Compound & Symmetry & Case & Method & Result \\
\hline
corundum-type Mg4O9Ta2 & No. 165 & (0001) face, slab: large & the study of adsorption in HSE06 (starting from r2SCAN's structures) & adsorption energy E_ads of OH calculated with the HSE06 hybrid functional 2.14 eV \\
wolframite-type NiO4W & - & (010) face, slab: large & the study of adsorption in HSE06 (starting from r2SCAN's structures) & adsorption energy E_ads of OH calculated with the HSE06 hybrid functional 2.11 eV \\
Fe2Mo3O12 & Pbcn & (100) surface, slab: large & the study of adsorption in HSE06 (starting from r2SCAN's structures) & adsorption energy E_ads of OH calculated with the HSE06 hybrid functional 2.71 eV \\
Bi3SnTa3WO16 & P-1 & (100) surface, slab: large & the study of adsorption in HSE06 (starting from r2SCAN's structures) & adsorption energy E_ads of OH calculated with the HSE06 hybrid functional 1.65 eV \\
indium aluminum oxide InAlO3 & No. 148 & (0001) face, slab: large & the study of adsorption in HSE06 (starting from r2SCAN's structures) & adsorption energy E_ads of OH calculated with the HSE06 hybrid functional 1.78 eV \\
Bi4O18PbSi5 & No. 6 & (010) face, slab: large & the study of adsorption in HSE06 (starting from r2SCAN's structures) & adsorption energy E_ads of OH calculated with the HSE06 hybrid functional 2.43 eV \\
rhombohedral AlLaO3 & No. 167 & (10-14) face, slab: large & the study of adsorption in HSE06 (starting from r2SCAN's structures) & adsorption energy E_ads of OH calculated with the HSE06 hybrid functional 1.29 eV \\
normal spinel Ga2MgO4 & - & (100) face, slab: large & the study of adsorption in HSE06 (starting from r2SCAN's structures) & adsorption energy E_ads of OH calculated with the HSE06 hybrid functional 2.19 eV \\
β-AlGaO3 & - & (100) face & the study of adsorption in HSE06 (starting from r2SCAN's structures) & adsorption energy E_ads of OH calculated with the HSE06 hybrid functional 2.29 eV \\
MnHfW3O12 & R-3 & (0001) surface, slab: large & the study of adsorption in HSE06 (starting from r2SCAN's structures) & adsorption energy E_ads of OH calculated with the HSE06 hybrid functional 0.75 eV \\
magnesium tantalum oxide MgTa2O6 & No. 136 & (100) face, slab: large & the study of adsorption in HSE06 (starting from r2SCAN's structures) & adsorption energy E_ads of OH calculated with the HSE06 hybrid functional 1.66 eV \\
Ni2PSi & No. 62 & (100) face & the study of adsorption in HSE06 (starting from r2SCAN's structures) & adsorption energy E_ads of OH calculated with the HSE06 hybrid functional -0.29 eV; energy of chlorine adsorption with the Heyd–Scuseria–Ernzerhof (HSE06) functional -0.37 eV; atomic chlorine adsorption energy minus OH adsorption energy with the HSE06 hybrid functional -0.08 eV \\